{"formula": "MnP-type nickel monosilicide", "case": "+4.5% (001) biaxial strain, out-of-plane dimension fixed", "xc": "PBEsol", "electronic density of states near the Fermi level (within about 0.2 eV) [states/eV per atom]": 0.259, "energy difference ΔE with respect to the unstrained lattice [meV per atom]": 58.74, "mean in-plane stress (negative in compression) [GPa]": 15.87}
{"formula": "platinum monoboride", "sg": "Pnma", "xc": "r2SCAN", "electronic density of states near the Fermi level (within about 0.2 eV) [states/eV per atom]": 0.164}
{"formula": "intermetallic ScIr2Ga", "sg": "Fm-3m", "case": "+2% biaxial strain parallel to (110)", "xc": "PBEsol", "electronic density of states near the Fermi level (within about 0.2 eV) [states/eV per atom]": 0.149, "energy difference ΔE with respect to the unstrained lattice [meV per atom]": 13.14, "mean in-plane stress (negative in compression) [GPa]": 6.768, "mean Fermi speed [10⁵ m/s]": 4.115}
{"formula": "Y2AgGe (yttrium silver germanide)", "sg": "Amm2", "xc": "AM05", "electronic density of states near the Fermi level (within about 0.2 eV) [states/eV per atom]": 0.761, "mean Fermi speed [10⁵ m/s]": 2.694}
{"formula": "intermetallic NiCuAl", "sg": "Amm2", "case": "keeping the NiCuGa lattice", "xc": "r2SCAN", "electronic density of states near the Fermi level (within about 0.2 eV) [states/eV per atom]": 0.352}
{"formula": "intermetallic SrCaCd2", "sg": "Amm2", "xc": "BEEF-vdW", "electronic density of states near the Fermi level (within about 0.2 eV) [states/eV per atom]": 0.936, "mean Fermi speed [10⁵ m/s]": 3.952}
{"formula": "intermetallic Cu3AuAl4", "sg": "P4/mmm", "xc": "WC", "electronic density of states near the Fermi level (within about 0.2 eV) [states/eV per atom]": 0.307}
{"formula": "intermetallic LaZn4Pd", "sg": "F-43m", "xc": "vdW-DF2", "electronic density of states near the Fermi level (within about 0.2 eV) [states/eV per atom]": 0.567}
{"formula": "TaSi (tantalum silicide)", "sg": "Cmcm", "xc": "LDA", "electronic density of states near the Fermi level (within about 0.2 eV) [states/eV per atom]": 0.523}
{"formula": "Sc2AsTe", "sg": "P63/mmc", "case": "-3% biaxial strain in the (0001) plane, other dimensions held", "xc": "LDA", "electronic density of states near the Fermi level (within about 0.2 eV) [states/eV per atom]": 0.479, "energy difference ΔE with respect to the unstrained lattice [meV per atom]": 25.18, "mean in-plane stress (negative in compression) [GPa]": -6.554}
{"formula": "LaYFe2Ge2Si4", "sg": "Amm2", "xc": "HSE06", "electronic density of states near the Fermi level (within about 0.2 eV) [states/eV per atom]": 0.303}
{"formula": "WMo2Ta", "sg": "P4/mmm", "case": "on the lattice of WMo2Cr", "xc": "v2-sregTM", "electronic density of states near the Fermi level (within about 0.2 eV) [states/eV per atom]": 0.432, "mean Fermi speed [10⁵ m/s]": 7.866}
{"formula": "TaZn6Al", "sg": "P4/mmm", "xc": "HSE06", "electronic density of states near the Fermi level (within about 0.2 eV) [states/eV per atom]": 0.342}
{"formula": "fcc Ca", "sg": "Fm-3m", "xc": "LDA", "electronic density of states near the Fermi level (within about 0.2 eV) [states/eV per atom]": 1.192, "mean Fermi speed [10⁵ m/s]": 2.958, "direction-averaged Drude plasma frequency [eV]": 3.060, "direction-averaged ρλ [10⁻¹⁶ Ω m²]": 13.48}
{"formula": "intermetallic MgNiPd2", "sg": "P4/mmm", "xc": "MS1", "remark": "doubtful", "electronic density of states near the Fermi level (within about 0.2 eV) [states/eV per atom]": 0.686, "mean Fermi speed [10⁵ m/s]": 3.286}
{"formula": "CaPdRuSi2 (calcium palladium ruthenium silicide)", "sg": "I-4m2", "xc": "WC", "electronic density of states near the Fermi level (within about 0.2 eV) [states/eV per atom]": 0.358}